DFT results

Compound	Space group	Case	Method	Result
NbWSe$_2$Te$_2$	#156	tantalum at the niobium position, 1 in 4	PBE+D3(BJ)	lattice constant a 3.453 Å; lattice constant c 13.23 Å; mean distance from the doped site to its 6 nearest neighbours 2.673 Å; change in volume per atom 0.155 %
Ga$_5$InPAs$_5$	#156	-	GGA-PBEsol	lattice constant a 4.026 Å; lattice constant c 19.77 Å
Ti-Ta-Nb-Al compound TiTa$_2$NbAl$_{12}$	#47	scandium at the tantalum position, 1 in 4	r²SCAN	lattice constant a 3.837 Å; lattice constant b 7.684 Å; lattice constant c 8.602 Å; mean distance from the doped site to its 12 nearest neighbours 2.855 Å; change in volume per atom 1.289 %
Si$_3$C$_2$Ge	#44	phosphorus at the carbon position, 10% P	r²SCAN	lattice constant a 3.366 Å; lattice constant b 10.20 Å; lattice constant c 4.800 Å; mean distance from the doped site to its 4 nearest neighbours 2.252 Å; change in volume per atom 4.630 %